DFT results

Crystal; Space group; Case; Method; Remark; Result; experiment
HfZrN2; P4/mmm; -; r²SCAN; -; bulk modulus K 273 GPa; -
(11-20) Ca2SbCl surface; P3m1; slab thickness = 11.4 Å; PET-MAD-S 1.6 (machine-learned potential); -; E_surf 0.54 J/m2; -
Ti2Ag; -; (001) surface slab, thickness ≈ 12 Å, Hf substituted for the outermost Ti; DFT-LDA; -; density of states N(E) averaged over approximately E_F ± 0.2 eV 1.084 states/eV per atom; -
ordered Cd0.75Zn0.25Te0.75Se0.25; Amm2; -; Stillinger-Weber (force field); -; "transverse elastic wave velocity in the polycrystal 1.956 km s⁻¹; Debye temperature derived from elastic moduli 207.2 K"; -
Fe2PtPd; Pmmm; -; PET-OMat-S (machine-learned potential); -; "Hill shear modulus 124.1 GPa; VRH-averaged elastic modulus E 189.3 GPa; isotropic Poisson ratio (VRH) -0.237; polycrystalline longitudinal sound velocity 3.988 km s⁻¹; transverse elastic wave velocity in the polycrystal 3.079 km s⁻¹; Debye temperature derived from elastic moduli 415.4 K"; -
TiNbSi4; F222; -; PET-OMAD-S (machine-learned potential); -; "Hill shear modulus 111.8 GPa; VRH-averaged elastic modulus E 268.2 GPa"; -
ordered Zr0.2Ti0.8N; R-3m; V_{Zr}^{0}, 40-atom supercell, elemental reference states; WC; doubtful: it includes the strain energy of another functional's geometry; defect formation energy 2.86 eV; -
YBiO4; I4_1/amd; -; HSE06@PBE; -; computed energy of the lowest unoccupied state relative to the highest occupied state 2.532 eV; -
(100) AuCu2Sn surface; Ama2; slab thickness = 8.7 Å; PBE+rVV10L; doubtful: it includes the strain energy of another functional's geometry; E_surf 0.97 J/m2; -
fluorite-type CoSi2; Fm-3m; (111) surface, 15.5 Å film; GGA-PBE; -; density of states N(E) averaged over approximately E_F ± 0.2 eV 0.477 states/eV per atom; -
(11-20) HfMoN2 surface; P-6m2; slab thickness = 5.9 Å; GGA-PBEsol; -; density of states N(E) averaged over approximately E_F ± 0.2 eV 0.649 states/eV per atom; -
(001) m-HfO2 surface; -; slab thickness = 5.2 Å; GGA-PBEsol; -; "mean NN distance 1.970 Å; distance between the top and bottom atomic planes of the slab 4.439 Å; smallest interatomic separation 1.960 Å"; -
NaLaOSe; R3m; As substituting for Se, 1 in 13; GGA-PBE; -; "net spin magnetization integrated over the cell 1 μB; largest local magnetic moment (spin contribution) 0.360 μB"; -
ordered Cd0.25Hg0.25Zn0.5S; Pm; -; PBEsol+D3; -; hole eff. mass (directional harmonic avg.) 0.261 m₀; -
Li3Ga2AlO6; C2/m; -; GGA-PBEsol; -; ΔE_f -2.32 eV atom⁻¹; -
(110) cubic AlSb surface; -; slab thickness = 6.5 Å; LAK; -; conduction band minimum below the vacuum level 4.51 eV; electron affinity 3.6 eV (single crystal, (110) face, 300 K)